First-principles data

Q: What does r2SCAN+rVV10 give for Cs3As [P63/mmc]?
A: The E_f is -0.45 eV per atom.

Task: estimate the DFT (PBEsol) result for Zr2Mg7S11 [C2/m].
Answer: density 3.06 g/cm^3

Task: estimate the r2SCAN meta-GGA result for Sr2CuFeO6 [P4/mmm].
Answer: volume per atom 11.1 Å³/atom

Task: estimate the r2SCAN+U result for NiLa2KO5 [P21/c] (remark: the magnetic order is undecided).
Answer: largest atomic magnetic moment 0.86 μ_B, saturation magnetic polarisation Js 0.09 T and ferromagnetic stabilization energy relative to the lowest competing magnetic order 0.0 meV per magnetic atom